Calculated properties

At the r2SCAN level, monoclinic Bi3SbO2S4 (Cm) shows an average distance between Bi and its 3 nearest neighbours of 2.367 Å and an average distance between Sb and its 3 nearest neighbours of 2.611 Å. At the HSE06 level, monoclinic BiAcLi2RbSb (C2/m) shows an average distance between Bi and its 3 nearest neighbours of 2.845 Å and an average distance between Sb and its 3 nearest neighbours of 2.799 Å. At the PBEsol level, monoclinic Bi2CaO4 (C2/m) shows an average distance between Bi and its 3 nearest neighbours of 2.209 Å. According to r2SCAN, monoclinic BiIn2Ba3Sb3 (Cm) has an average distance between Bi and its 3 nearest neighbours of 3.260 Å and an average distance between Sb and its 3 nearest neighbours of 3.061 Å. At the rev-vdW-DF2 level, monoclinic Ge4BiSb3S4Te6 (Cm) shows an average distance between Bi and its 3 nearest neighbours of 3.106 Å and an average distance between Sb and its 3 nearest neighbours of 2.781 Å.